First-principles data

With r²SCAN, we obtain for the (010) surface of LaYSc2O6 in Pmn21 (11.5 Å film) an electron affinity of 1.72 eV.
Calculations on a (112̄0)-oriented Pb₂SnS₂Se surface in P3̄m1, trigonal (8.4-Å-thick slab) with r²SCAN yield an electron affinity of 3.30 eV.